DFT results

r2SCAN meta-GGA run on Ti₄C₂P in Cmcm finished: principal component of the electric field gradient at the carbon site = -0.69 ×10²¹ V/m², EFG asymmetry parameter η at the C site = 0.47, principal component of the electric field gradient at the phosphorus site = -2.65 ×10²¹ V/m², EFG asymmetry parameter η at the P site = 0.91